DFT results

r²SCAN+rVV10 run on monoclinic SnSe3 (space group C2/m, monoclinic) finished: atomic volume = 26.8 Å³ per atom
r2SCAN meta-GGA run on CeCu4Al2 (space group I4/mmm) finished: formation energy per atom = -0.32 eV atom⁻¹